Calculated properties

Task: estimate the GGA-PBE result for VOF (P-6m2).
Answer: net magnetization 0.0 μB per atom

Q: What does r2SCAN+rVV10 give for Hf2Ta7C8O2 (R-3m)?
A: The net magnetization is 0.0 μB per atom.

Task: estimate the GGA-PBE result for LiCoAsO₄ (Pc).
Answer: net magnetization 0.4 μB per atom

Q: What does r2SCAN+rVV10 give for LiBa₂O₂Br (P3m1)?
A: The net magnetization is 0.0 μB per atom.

Q: What does r2SCAN+rVV10 give for stannite-type Cu₂MnSnSe₄?
A: The net magnetization is 0.0 μB per atom.

Q: What does GGA-PBE give for Pb5O4Te (P21/m)?
A: The net magnetization is 0.0 μB per atom.

Task: estimate the r²SCAN result for FeGe3O7(OH) (Pm).
Answer: net magnetization 0.0 μB per atom

Q: What does r²SCAN give for SrSiO₃ (P2₁2₁2₁)?
A: The net magnetization is 0.0 μB per atom.

Q: What does r²SCAN give for NaFe₂O₂N (Cmc2₁)?
A: The net magnetization is 0.0 μB per atom.

Task: estimate the GGA-PBE result for Ba₂Be₂O₃Te (R32).
Answer: net magnetization 0.0 μB per atom

Q: What does r²SCAN give for MnScZrF₉ (P3m1) (remark: the magnetic order is undecided)?
A: The net magnetization is 0.4 μB per atom.

Q: What does r²SCAN give for Li₄SmTl₃ (Cc) (remark: 4f moments left out)?
A: The net magnetization is 0.0 μB per atom.

Q: What does r²SCAN give for La4NiPtSb4 (P-6m2)?
A: The net magnetization is 0.0 μB per atom.

Q: What does r2SCAN+rVV10 give for Tl3OI (Pnma)?
A: The net magnetization is 0.0 μB per atom.

Q: What does r2SCAN+rVV10 give for Li₃Mg₂Fe₂N₄ (C2)?
A: The net magnetization is 0.1 μB per atom.

Q: What does r²SCAN give for SmMg₃Rh₄ (P4/mmm) (remark: 4f moments left out)?
A: The net magnetization is 0.0 μB per atom.

Q: What does r2SCAN+rVV10 give for CsCrTe2 (R-3m)?
A: The net magnetization is 0.0 μB per atom.

Task: estimate the r2SCAN+rVV10 result for V₂Os (I4/mmm).
Answer: net magnetization 0.0 μB per atom

Q: What does r²SCAN give for BaSr2V2O8 (R-3m)?
A: The net magnetization is 0.0 μB per atom.

Q: What does r2SCAN+rVV10 give for FeSi-type OsSi?
A: The net magnetization is 0.0 μB per atom.

Q: What does r2SCAN+rVV10 give for Ba3P2Se8 (C2/c)?
A: The net magnetization is 0.0 μB per atom.

Task: estimate the GGA-PBE result for NbNiAs (Pnma).
Answer: net magnetization 0.0 μB per atom

Q: What does r2SCAN+U give for LiVCl3 (R3c)?
A: The net magnetization is 0.6 μB per atom.

Task: estimate the r²SCAN result for LiPdH (P4/mmm).
Answer: net magnetization 0.0 μB per atom